DFT results

crystal & space group & case & functional & density of states within about 0.4 eV of the Fermi energy [states/eV per atom] \\
\hline
TaNbW2C4 & P3m1 & neutral W vacancy (site 1 of 2), 32-atom cell & DFT (PBEsol) & 0.230 \\